Formula	System	Functional	Remark	Result
w-AlN with 25% of the cation sites occupied by Mg and 25% by Zr (dopants filling adjacent c-planes in sequence)	fully relaxed Al24Mg12Zr12N48 supercell, single-domain	DFT-PBEsol	the same calculation in r2SCAN+rVV10 missed its lab check	piezoelectric coefficient d33 13.9 pm/V; piezoelectric coefficient d31 -5.9 pm/V; piezoelectric coefficient d15 -8.1 pm/V; effective d33,f of a film clamped by its substrate, along c 7.53 pm/V
Zn-substituted wurtzite Al0.75Sc0.25N, 6.25% on cation sites, with 2.08% of N sites vacant to compensate	fully relaxed, one Al33Sc12Zn3N47 SQS, uniform switching through the layered hexagonal (P6_3/mmc) structure	DFT-PBEsol	the same calculation in r2SCAN+rVV10 missed its lab check; real films switch at far lower fields	intrinsic coercive field from the maximum slope of the switching path, forward 13.4 MV/cm; intrinsic coercive field from the maximum slope of the switching path, backward 12.6 MV/cm